DFT results

compound & system & method & ¹³C Fermi contact term a [MHz] & dipolar part of the ¹³C hyperfine interaction, (A∥ − A$_{iso}$)/2 [MHz] & ∫(ρ↑ − ρ↓) dV over the atom's Voronoi cell [electrons] \\
\hline
4H-SiC & aluminum-scandium pair (Al$_{Si}$–Sc$_{Si}$), 4H polytype, charge -1, spin 1/2, on the hexagonal site of Si and the quasi-cubic site of Si, about Cs symmetry, nucleus: C with 4 Si at 1.87 to 1.91 Å, 2.81 Å from the atom with the most spin, mean of 2 alike & PBEsol on HSE06 geometries & 11.4 & 6.27 & 0.058 \\
cubic diamond (C) & cobalt on a lattice site (Co$_{C}$), charge -1, spin 1, about C3v symmetry, nucleus: C with 4 C at 1.51 to 1.55 Å, 2.6 Å from the atom with the most spin, mean of 3 alike & DD-PBE0 on HSE06 geometries & 5.51 & 0.96 & 0.013 \\